Computed values

rhombohedral Ni₃MoO₆ (R3) (transition: Néel) was studied in r2SCAN+U fit to orders, where its Néel temperature in the mean-field approximation from a fit to the energies of magnetic configurations equals 59 K, its Weiss temperature θ from a fit to spin-configuration energies equals -10 K, its magnon bandwidth W from a fit to the energies of magnetic configurations equals 26 meV and its magnon velocity from energy mapping equals 3.8 km s⁻¹.
Within r2SCAN+U fit to orders, triclinic Na₂VMoO₆ (P1) (transition: Néel) is found to have a Néel temperature in the mean-field approximation from a fit to the energies of magnetic configurations of 185 K, a Weiss temperature θ from a fit to spin-configuration energies of -182 K, a magnon bandwidth W from a fit to the energies of magnetic configurations of 98 meV and a magnon velocity from energy mapping of 57.6 km s⁻¹.